1. RuAl [Pm-3m], in tension along [110], other stresses relaxed: r2SCAN (remark: run without spin, though a magnetic state lies lower at the highest stress) relative change in volume ΔV/V<sub>0</sub> under 15% tensile strain 8.8 %
2. rocksalt MgO with 2 Mg replaced by Be in a supercell of 16 formula units, one quasi-random cell, (001) film clamped to the lattice of NbN, space group P1, pseudocubic axes a ≤ b, single domain at 0 K and fixed strain: PBEsol (remark: the same calculation in r2SCAN+rVV10 missed its lab check; r2SCAN+rVV10 misses the rise in permittivity seen in real (Be,Mg)O films) average total (electronic + ionic) dielectric constant 14.1, static k value in the film thickness direction 7.97, a-axis static dielectric constant 17.0, static dielectric tensor component ε<sub>bb</sub> 17.3, static permittivity ε<sub>c</sub> 7.98
3. 4H-silicon carbide, Fe<sub>Si</sub>, 4H polytype, charge 0, spin 2, on the hexagonal site of Si, about Cs symmetry, nucleus: Si with 4 C at 1.87 to 1.89 Å, 3.1 Å from the atom with the most spin, mean of 4 alike: PBEsol on HSE06 geometries N↑ − N↓ in the atom's Voronoi cell 0.027 electrons
4. GaN (P63mc) with Be on 2.08% of the Ga sites (9.2×10²⁰ cm⁻³), periodic array of neutral dopants, at the undoped r2SCAN lattice, no spin-orbit coupling: LAK on r2SCAN geometries (remark: not checked against measurements) VBM position above E<sub>F</sub> in the charged, jellium-compensated undoped cell with the same hole count 0.133 eV